1. KDy(SO$_{4}$)$_{2}$·H$_{2}$O [#14]: hybrid DFT (HSE06) (remark: 4f levels left out) calculated min. direct gap 7.62 eV
2. F4 V1 [#53]: hybrid DFT (HSE06) calculated min. direct gap 4.01 eV
3. double perovskite Ca$_{2}$GaTaO$_{6}$: hybrid DFT (HSE06) calculated min. direct gap 6.19 eV, calculated electronic band gap E$_{g}$ with SOC included 6.02 eV, calculated smallest direct gap including spin–orbit coupling (SOC) 6.11 eV
4. Nb3BrCl7 [Cm]: r²SCAN+rVV10 calculated min. direct gap 0.81 eV
5. Fe10O9F11 [Pm]: hybrid DFT (HSE06) calculated min. direct gap 1.75 eV
6. CuSiF6·4H2O [P21/c]: hybrid DFT (HSE06) calculated min. direct gap 5.32 eV
7. KCmS2 [R-3m]: hybrid DFT (HSE06) calculated min. direct gap 3.09 eV, calculated electronic band gap E$_{g}$ with SOC included 2.94 eV
8. B1 N2 Nd1 [#167]: hybrid DFT (HSE06) (remark: 4f levels left out) calculated min. direct gap 3.20 eV
9. C$_{10}$H$_{12}$Cl$_{2}$N$_{4}$O$_{2}$Zn [#2]: hybrid DFT (HSE06) calculated min. direct gap 4.22 eV, calculated electronic band gap E$_{g}$ with SOC included 4.19 eV
10. Cr1 Ge1 Rb1 S3 [#11]: hybrid DFT (HSE06) calculated min. direct gap 1.56 eV
11. HoPaSi2O8 [I-4m2]: hybrid DFT (HSE06) (remark: 4f levels left out) calculated min. direct gap 4.92 eV, calculated electronic band gap E$_{g}$ with SOC included 4.62 eV, calculated smallest direct gap including spin–orbit coupling (SOC) 4.62 eV
12. ordered Hg$_{0.5}$Cd$_{0.5}$S [#166]: hybrid DFT (HSE06) calculated min. direct gap 1.83 eV, calculated electronic band gap E$_{g}$ with SOC included 1.68 eV, calculated smallest direct gap including spin–orbit coupling (SOC) 1.83 eV
13. HgFeBrF4 [C2/m]: hybrid DFT (HSE06) calculated min. direct gap 3.10 eV, calculated electronic band gap E$_{g}$ with SOC included 3.02 eV
14. Ag4 F19 Zn6 [#5]: hybrid DFT (HSE06) calculated min. direct gap 0.26 eV
15. P11H3 [Cm]: hybrid DFT (HSE06) calculated min. direct gap 2.08 eV, calculated electronic band gap E$_{g}$ with SOC included 2.08 eV
16. C$_{11}$H$_{16}$BNO$_{4}$ [#4]: hybrid DFT (HSE06) calculated min. direct gap 5.36 eV, calculated electronic band gap E$_{g}$ with SOC included 5.16 eV
17. Co2Ge3Se3 [R-3]: hybrid DFT (HSE06) calculated min. direct gap 1.28 eV, calculated electronic band gap E$_{g}$ with SOC included 1.14 eV
18. Ca1 Cl5 Li1 Na2 [#36]: hybrid DFT (HSE06) calculated min. direct gap 6.44 eV, calculated electronic band gap E$_{g}$ with SOC included 6.43 eV
19. Br6 Cs2 Na1 U1 [#225]: hybrid DFT (HSE06) calculated min. direct gap 2.98 eV
20. K1 S3 V2 [#63]: hybrid DFT (HSE06) calculated min. direct gap 0.66 eV
21. Ba2 Ge1 O4 [#62]: hybrid DFT (HSE06) calculated min. direct gap 4.55 eV, calculated electronic band gap E$_{g}$ with SOC included 4.55 eV
22. Li3 S8 Ti1 Y3 [#166]: DFT (r2SCAN) calculated min. direct gap 1.46 eV
23. Na3Li3Mn2(CO3)2(PO4)2 [P1]: hybrid DFT (HSE06) calculated min. direct gap 5.17 eV
24. Ce1 Cs1 I6 In2 [#146]: hybrid DFT (HSE06) calculated min. direct gap 2.91 eV
25. C8H26Br6O4S4Te [P-1]: hybrid DFT (HSE06) calculated min. direct gap 3.42 eV, calculated electronic band gap E$_{g}$ with SOC included 3.06 eV, calculated smallest direct gap including spin–orbit coupling (SOC) 3.09 eV
26. H9 Mn2 Rb3 [#167]: hybrid DFT (HSE06) calculated min. direct gap 2.53 eV
27. Cl6 Fr1 U1 [#166]: hybrid DFT (HSE06) calculated min. direct gap 3.67 eV
28. Br12 K4 O1 Ti4 [#12]: hybrid DFT (HSE06) calculated min. direct gap 1.97 eV
29. Cd1 P1 Sb1 [#5]: GW (G0W0@r²SCAN) calculated min. direct gap 1.20 eV, quasi-particle pole strength at the valence band top 0.77, CBM quasiparticle weight Z 0.78, calculated electronic band gap E$_{g}$ with SOC included 0.67 eV, calculated smallest direct gap including spin–orbit coupling (SOC) 1.13 eV
30. Ca1 O7 Ti2 Zn2 [#44]: DFT (r2SCAN) calculated min. direct gap 3.53 eV
31. La2O2Se [P63/mmc]: hybrid DFT (HSE06) calculated min. direct gap 3.30 eV, calculated electronic band gap E$_{g}$ with SOC included 3.06 eV, calculated smallest direct gap including spin–orbit coupling (SOC) 3.16 eV
32. Cl1 K2 Na1 O1 [#38]: hybrid DFT (HSE06) calculated min. direct gap 2.73 eV, calculated electronic band gap E$_{g}$ with SOC included 2.73 eV